Calculated properties

Formula & Space group & Case & Theory & Remark & Result \\
\hline
ZnBe2N2 & R-3m & - & r²SCANh & - & volume 9 A^3/atom \\
Be$_3$HgTe$_4$ & P6$_3$mc & H$_{\mathrm{i}}$ defect & r²SCAN+rVV10, against HSE06's band edges & - & defect donor level below the conduction band edge 1.29 eV; acceptor transition level relative to the valence band maximum 0.45 eV; deepest defect energy level (above the VBM or below the CBM, whichever is closer) 0.45 eV; formation energy of H_i⁺ at the VBM 1.53 eV \\
AlS$_2$ & P-4m2 & - & optB86b-vdW & - & volume 23 A^3/atom \\
ZrHfInLiS$_6$ & C2/c & - & r²SCAN+rVV10 & - & crystallographic density D$_x$ 4.39 g/cm3; energy relative to competing phases 26 meV/atom; cohesive energy per atom 5.05 eV atom⁻¹ \\
Nd2Ir2O7 & Imm2 & neutral O vacancy, O-rich & r2SCAN & - & formation energy E$_f$ 3.5 eV \\
RuTa4Te4 & C2/c & - & r2SCAN & - & net spin moment 0.0 Bohr magnetons per atom \\
AgGePH$_3$Br$_3$ & Pc & - & HSE06 & - & calculated E$_g$ (direct) 3.56 eV; crystallographic density D$_x$ 3.20 g/cm3; energy relative to competing phases -27 meV/atom \\
silicon carbide & Aem2 & - & r2SCAN & - & net spin moment 0.0 Bohr magnetons per atom \\
rhombohedral Tb2Tc3Ga & R-3m & - & r2SCAN & 4f moments left out & net spin moment 0.0 Bohr magnetons per atom \\
Al$_6$Mg$_2$B$_2$C$_5$ & R-3c & - & r2SCAN & - & crystallographic density D$_x$ 2.84 g/cm3; energy relative to competing phases 166 meV/atom; cohesive energy per atom 5.07 eV atom⁻¹ \\
(010)-oriented Nb$_3$Hf$_2$Si$_4$ surface & Pnma & - & r2SCAN & on (010), next to Hf and Nb & r2SCAN CH$_4$(g) dissociative chemisorption barrier 0.96 eV; energy of the CH$_4$ dissociation transition state with the r2SCAN functional 0.96 eV; dissociative chemisorption energy of CH$_4$ with fragments on neighbouring sites at the r²SCAN level 0.31 eV \\
Mn2Ti3SnO12 & P-421m & - & r2SCAN & - & E$_{form}$ -2.6 eV atom⁻¹ \\
Al$_2$NiFe & R-3m & - & r2SCAN & - & volume 12 A^3/atom \\
C12As4N12BrF31 & P1 & (1-10) surface & r²SCAN+rVV10 & - & γ$_{surf}$ 0.1 J/m2 \\
TaCa$_2$SbO$_7$ & Imma & ion: O, by: vacancy, directions: 1 & r²SCAN (on a learned potential's structures, which DFT didn't relax again where its forces were small, with any size correction from that potential's own relaxations) & - & migration energy for vacancy-mediated O diffusion along the most favorable pathway 3.39 eV \\
In$_2$O$_5$C & Pbam & - & r2SCAN & - & net spin moment 0.0 Bohr magnetons per atom \\
(112)-oriented Rh$_3$Ni surface & I4/mmm & - & RPBE & - & N adsorption energy (RPBE) -0.32 eV; O adsorption energy (RPBE) 0.41 eV; nitrogen adsorption energy minus oxygen adsorption energy calculated with the RPBE functional -0.73 eV \\
TiTaC & R-3m & dilute Cu solute & r2SCAN & - & dilute heat of solution of Cu 2.12 eV; solution energy of Cu referenced to its chemical potential at saturation 2.30 eV; volume change per Cu solute atom -2.5 Å³; change in heat of solution ΔH$_{sol}$ on going from the elemental reference to saturation 0.18 eV \\
Sn$_4$Nb$_9$C$_6$ & R-3m & - & r2SCAN & - & E$_{form}$ -0.5 eV atom⁻¹ \\
FeCu$_2$S$_3$ & Pnma & - & r2SCAN & - & E$_{form}$ -0.4 eV atom⁻¹ \\
W$_4$Ta$_3$N$_9$ & P-31m & - & r2SCAN & - & net spin moment 0.0 Bohr magnetons per atom \\
VBa$_3$Se$_5$ & P-3c1 & - & r²SCAN+rVV10 & the magnetic order is undecided & site magnetic moment (max.) 2.12 μ_B; J$_s$ 0.11 T; energy of the lowest non-ferromagnetic order relative to the ferromagnetic state 1 meV per magnetic atom \\
(120)-oriented InPb$_5$Cs$_6$Br$_{18}$ surface & P-1 & - & r²SCAN+rVV10 & perhaps lowered by a distortion & γ$_{surf}$ 0.3 J/m2 \\
Ac3GeS2 & C2/c & - & r2SCAN & - & shear modulus of elasticity 38 GPa; Young's modulus 95 GPa \\